r2SCAN predicts that BaMgC in P4/nmm has a rigidity modulus of 13 GPa and a Young modulus of 33 GPa. r2SCAN gives Al2O3 in Pbcn a rigidity modulus of 164 GPa and a Young modulus of 406 GPa. In experiments on Al2O3 (R-3c), the shear modulus is 160 GPa (ceramic, density 3.9 g/cm3). In experiments on Al2O3 (corundum, R-3c), the Young's modulus is 400 GPa (ceramic, sintered).